PET-OMat-S (machine-learned potential) run on beta1-Cu3Al, +0.75% axial strain in the [111] direction finished: minimum optical phonon frequency ω_min at the Γ point (imaginary modes negative) = 149.3 cm-1
r²SCAN+D3(BJ)-ATM run on Ba2SrO3 [Immm] (remark: doubtful) finished: directionally averaged hole effective mass (harmonic mean) = 0.978 mₑ
PET-OMAD-S (machine-learned potential) run on Ti2GaN [P63/mmc] finished: volume per atom = 12.6 Å³ per atom
mBEEF run on ordered Mg0.5Cd0.5S [P-4m2], under biaxial strain of -1.2% in the (001) plane finished: theoretical VBM–CBM gap = 2.97 eV
PBEsol run on Pd2In3 [P-3m1], -1.2% axial strain in the [0001] direction finished: minimum optical phonon frequency ω_min at the Γ point (imaginary modes negative) = 90.49 cm-1
BEEF-vdW run on rhombohedral bismuth [R-3m], under uniaxial strain of +3% in the [1-100] direction, other dimensions fixed (remark: without LO-TO splitting) finished: ω_max(Γ) = 103 cm-1 [experimental value: unstrained Bi (rhombohedral, R-3m): highest zone-centre phonon = 100 cm⁻¹ (inelastic neutron scattering)]
MACE-MPA-0+D3(BJ) (machine-learned potential) run on K2Ag2ZrSe4 [C2/m] finished: Voigt–Reuss–Hill shear modulus = 19.73 GPa, modulus of elasticity (Hill average) = 50.26 GPa, Poisson's ratio from the Hill-averaged bulk and shear moduli = 0.274, longitudinal sound speed in the polycrystalline material = 3.471 km/s, polycrystalline shear wave velocity = 1.937 km/s, Debye temperature from elastic wave velocities = 220.8 K
LDA run on V5Pd [Cmmm], -2.25% axial strain in the [001] direction finished: density of electronic states g(E) within roughly 0.2 eV on either side of the Fermi level = 0.836 states/eV per atom, strain energy per atom = 4.649 meV atom⁻¹, uniaxial stress σ (positive in tension) = -5.389 GPa
r²SCAN run on cesium zirconium chloride [P-3m1] finished: length of lattice vector a = 7.340 Å, c-axis length = 6.060 Å, crystal density = 3.346 g/cm^3, nearest-neighbor distance averaged over all atoms = 2.745 Å, average distance between each Cl atom and its closest neighbour = 2.479 Å [experimental value: Cs2ZrCl6 (cubic, Fm-3m): density = 3.33 g/cm³]
PBEsol run on Zr3CoNi2Si3 [P-62m] finished: bulk elastic modulus = 179 GPa
PBEsol run on Pb3SnS4 [C2/m], under biaxial strain of -0.75% in the (001) plane finished: strain energy per atom = 1.004 meV atom⁻¹, average in-plane stress (tensile positive) = -0.830 GPa
PET-MAD-S 1.6 (machine-learned potential) run on NbGaBr6 [R-3] finished: Voigt–Reuss–Hill shear modulus = 6.20 GPa, modulus of elasticity (Hill average) = 15.37 GPa, elastic stiffness c11 = 20.48 GPa, elastic stiffness c12 = 4.55 GPa, elastic stiffness c13 = 4.97 GPa, elastic stiffness c33 = 18.91 GPa
HISS+SOC run on In4As2PSb [I-4] finished: theoretical VBM–CBM gap = 0.72 eV
PET-OMAD-S (machine-learned potential) run on ZrTiGe2O8 [Immm] finished: volume per atom = 10.5 Å³ per atom
r²SCAN run on MgPbSn4Se6 [P2/m], sheared by +2.4% between the [001] and [010] axes finished: minimum optical phonon frequency ω_min at the Γ point (imaginary modes negative) = -59.00 cm-1
PBEsol run on ZrNbW4 [F-43m] (remark: without LO-TO splitting) finished: ω_max(Γ) = 285 cm-1